Calculated properties

ALD surface step TiI* + H* → Ti* + HI* on the Si/Ti-terminated Ti5Si3(0001) slab / rev-vdW-DF2 (remark: this method puts whole depositions too far uphill; the program warned about an electronic state) / ΔE_r (each adsorbed species calculated separately): 3.03 eV
reaction Al(N(CH3)2)(hfac)* → Al(hfac)* + N(CH3)2* on Al/Cu-terminated η2-CuAl(001) (axes b < c < a), hfac: hexafluoroacetylacetonate / r²SCAN+rVV10//rev-vdW-DF2 (remark: this method puts whole depositions too far uphill) / ΔE_r (each adsorbed species calculated separately): 1.01 eV
a-SiO2 slab carrying 1.4 free OH per nm² of surface, etch step (*O)3SiF + HF(g) + H2O(g) → (*O)2SiF2 + *OH + H2O(g) (HF breaking the Si-O back bond, with H2O as the proton's relay), at the Si atom initially bonded to one F (1.58 Å) and three O (1.63, 1.63, 1.65 Å), 1.65 Å bond cleaved, 1.45 nm² surface cell / RPBE//r²SCAN+rVV10 (remark: not checked against measurements; one patch of a glass that a learned potential made; one site of one small amorphous model; other bonds change too; the surface is metastable, as it has a lower form) / relative energy of the separated products (separated reactants = 0): -1.50 eV / reaction energy from separated reactants to adsorbed products: -1.74 eV / desorption energy of the gas-phase product: 0.24 eV
dissociation of adsorbed Rh(CH2CHCH2)3 into adsorbed Rh(CH2CHCH2)2(CH2CHCH) and H on Rh(111) / RPBE//rev-vdW-DF2 (remark: this method puts whole depositions too far uphill) / ΔE_r (each adsorbed species calculated separately): -1.37 eV